1. BaPdCu2 (R3m): DFT (r2SCAN) avg. Bader vol. (Ba) 29.2 Å3, avg. Bader vol. (Pd) 23.4 Å3, avg. Bader vol. (Cu) 18.1 Å3
2. Rb3Li2TiF9 (P-3m1): DFT (r2SCAN) energy spacing of the two uppermost valence bands 0.00 eV